Calculated properties

Ag1 F6 Ru1 Zn1 (P-31c)
functional: r2SCAN meta-GGA
main component V_zz of the EFG tensor at Ag: -2.33 ×10²¹ V/m²
Ag quadrupolar asymmetry parameter η_Q: 0.00
main component V_zz of the EFG tensor at Zn: 2.38 ×10²¹ V/m²
Zn quadrupolar asymmetry parameter η_Q: 0.00
Zn quadrupolar coupling magnitude: 7.03 MHz
frequency of the uppermost Zn NQR line: 2.11 MHz